Computed values

Compound, Functional, Remark, Valence offset (film less substrate) [eV], Conduction offset (film less substrate) [eV]
cubic TbN(100) grown on cubic SrTiO3(100), r2SCAN+rVV10 with HSE06 band edges, 4f levels left out, 1.87, -0.740
cubic ScPtSb(110) grown on monoclinic As2Se3(010), r2SCAN+rVV10 with HSE06 band edges, -, 1.29, 0.106
cubic Mg2Si(110) grown on TiO2(110) [P42/mnm], r2SCAN+rVV10 with HSE06 band edges, -, 3.04, 0.202
orthorhombic Ca3GeO(110) grown on orthorhombic SrY2O4(100), r2SCAN+rVV10 with HSE06 band edges, -, 4.35, -0.343